First-principles data

Sr3CaSO3 [Pm-3m]; rSCAN (remark: doubtful: the cell and its end members may not have kept one structure); mixing energy relative to Sr3CaO4 and Sr3CaS4 in the Pm-3m structure: 281.2 meV atom⁻¹